A Si-on-Co substitution (Si_{Co}) in Co2CuS4 in #227 (25% Si) was studied in DFT-PBEsol, where its electronic density of states near the Fermi level (within about 0.4 eV) equals 0.457 states/eV per atom.
Within DFT-PBE, Co substituting for Pd in LiPdGa2 in Fm-3m (1 in 8) is found to have an electronic density of states near the Fermi level (within about 0.4 eV) of 0.269 states/eV per atom.
Within DFT-PBEsol, TaW3S4Se4 in P3m1 is found to have an electronic density of states near the Fermi level (within about 0.4 eV) of 0.183 states/eV per atom.
Ge substituting for Al (site 1 of 2) in Nb3Mo3Al2 in Pmm2 (25% Ge) was studied in DFT (LDA) (remark: doubtful), where its electronic density of states near the Fermi level (within about 0.4 eV) equals 0.700 states/eV per atom.